tetragonal MgHgS2 in P-4m2, (001)-plane biaxial strain: -3.6%
functional: PBE+D3(BJ)
calculated band-gap energy: 1.12 eV

rhombohedral Li2CdZnP2 in R3m, -4.5% [1-100] uniaxial strain, lateral dimensions fixed
functional: HSE06@PBE
calculated band-gap energy: 1.63 eV

layered perovskite distrontium titanate
functional: PBEsol
lowest Γ-point phonon frequency excluding acoustic modes (imaginary reported as negative): 112.8 cm-1

InAlTe3 in P63/mmc, at 4 GPa
functional: PBE
atomic volume: 29.8 Å^3/atom

rhombohedral Sn4C3Ge in R3m
functional: rev-vdW-DF2
D(E) averaged from about 0.2 eV below to about 0.2 eV above EF: 0.228 states/eV per atom

KFeTe2 in C2/c, +1.5% biaxial strain in the (010) plane
functional: PBE+U
remark: doubtful: it includes the strain energy of another functional's geometry
strain energy: -6.976 meV/atom

PbO, sheet, +1.5% biaxial strain in its plane
functional: PET-OMat-S (machine-learned potential)
strain energy: 1.981 meV/atom
avg. in-plane σ2D (tension > 0): 0.581 N/m

monoclinic In3Ga2AlAs6 in Cm
functional: r²SCAN
density: 5.205 g cm⁻³
nearest-neighbor distance averaged over all atoms: 2.516 Å
length of lattice vector a: 18.15 Å
lattice parameter b: 4.164 Å
length of lattice vector c: 8.331 Å
β (conventional cell): 103.3 degrees

C36 TiCo2 in P63/mmc
functional: optB86b-vdW
magnetic moment: 0.13 μB/atom

rhombohedral SrSnS3 in R3m
functional: HSE06@PBE
calculated band-gap energy: 0.66 eV

cubic Fe3In in Pm-3m
functional: PBE
D(E) averaged from about 0.2 eV below to about 0.2 eV above EF: 0.520 states/eV per atom
mean magnitude of the group velocity on the Fermi surface: 2.947 10⁵ m/s
DOS spin polarization near EF: -56.81 %
Voigt–Reuss–Hill shear modulus: 56.57 GPa
modulus of elasticity (Hill average): 150.6 GPa
c11: 177.1 GPa

PbZnSe2 in P-6m2
functional: rev-vdW-DF2
length of lattice vector a: 4.057 Å
length of lattice vector c: 17.46 Å
density: 5.745 g cm⁻³
nearest-neighbor distance averaged over all atoms: 2.596 Å